First-principles data

Calculations on GaPd<sub>3</sub>Sr<sub>2</sub> [P6<sub>3</sub>/mmc] with DFT-r2SCAN yield a quadrupole coupling size (Pd) of 158 MHz, a highest NQR line (Pd) of 46.7 MHz, a field gradient Vzz (Ga) of -3.72 ×10²¹ V/m², a field gradient's asymmetry (Ga) of 0.00, a quadrupole coupling size (Ga) of 15.4 MHz and a highest NQR line (Ga) of 7.69 MHz.
With DFT-r2SCAN, we obtain for Ba3O(CO4) [I4/mcm] a gap slope with pressure of 9.9 meV/GPa, a calculated gap slope with log volume of -0.89 eV, a calculated least direct gap slope with log volume of -0.89 eV and a hydrostatic bulk modulus of 89.3 GPa.
With r2SCAN+rVV10, we obtain for CeNp<sub>2</sub>Se<sub>6</sub>Tl<sub>2</sub> [C2/m] a volume of 32.2 Å³/atom.
Calculations on GaHf [I4<sub>1</sub>/amd] with DFT-r2SCAN yield an interband ε2 (3 eV) of 12 and an interband ε2 (5 eV) of 11.